{"compound": "ATO-type SiO2 at 355 K and 4 bar", "method": "PBE-D3(BJ)", "excess energy over the quartz structure [kJ/mol per T]": 8.5}